First-principles data

Crystal; Space group; Case; Method; Remark; Result
Bi₃Se₂S₂; C2/m; -; r2SCAN+rVV10; -; net magnetic moment 0.00 μB per atom
KGaH4; Pnma; (210) surface; r²SCAN; -; surface energy 0.13 J/m²
SF6; C2/m; (31-1) surface; r2SCAN+rVV10; -; surface energy 0.12 J/m²
ZrPbO₄; P2/c; -; an optimally tuned hybrid (PBE-based); -; "tuned share of exact exchange at short range 21.6 %; spread of the Wannier function that it's tuned on 1.12 Å²"
Bi₄Cu₃Nd₃(211) surface; I4̄3d; -; r²SCAN; may be polar; surface energy 0.94 J/m²
PdRhLaGe₂; P4/nmm; -; r²SCAN; -; formation energy -0.93 eV per atom
Ta₃ZrLaO₁₁; P6₃22; -; r²SCAN; -; calculated band gap 4.21 eV
Al₃Ru₂Mn; P4/mmm; -; r²SCAN; -; "shear modulus 112 GPa; Young's modulus 273 GPa"
NiCoV₆; Pm3̄; -; r²SCAN; -; volume 12.4 Å³ per atom
MnMgF₅; P1̄; -; r2SCAN+U; -; formation energy -3.20 eV per atom
CrTi₄Ge₃; I4/mcm; -; r²SCAN; -; bulk modulus 134 GPa
CdP2; Pna21; -; AMSET (on r2SCAN's bands); -; "mobility of electrons in the cell 65.6 cm²/(V s); mobility of holes in the cell 85.4 cm²/(V s)"